Q: What does DFT (LDA) give for a (0001)-oriented surface of low quartz (silica) (9.1 Å slab)?
A: The electron affinity is 5.11 eV.
Experiment gives SiO2 (phase not stated) an electron affinity of 0.9 eV.

Q: What does DFT-PBEsol give for a (11-20)-oriented surface of Ba2Ag2PBi (#187) (9.4 Å slab)?
A: The ionization energy is 3.62 eV.

Task: estimate the WC result for a 2D sheet of SnPtSeS3 (remark: doubtful).
Answer: ionization energy 5.82 eV

Q: What does DFT-PBEsol give for a substitutional silver impurity in bcc indium (1 out of 32)?
A: The lattice constant a is 3.709 Å, the mean distance from the doped site to its 8 nearest neighbours is 3.030 Å and the change in volume per atom is -1.238 %.